DFT results

Compound; Symmetry; Case; Method; Calculated minimum direct band gap [eV]; Energy relative to the unstrained structure [meV atom⁻¹]; Mean biaxial stress (tension positive) [GPa]
AuC2N3; Cmcm; +2.4% biaxial (001) strain at constant perpendicular cell length; HSE06+D3; 3.934; 0.299; 0.421